| compound | symmetry | system | theory | theoretical band-gap energy [eV] |
|---|---|---|---|---|
| Sc3Al2N5 | R-3m | +3% biaxial strain in the (0001) plane, other dimensions held | HSE06 hybrid DFT | 1.59 |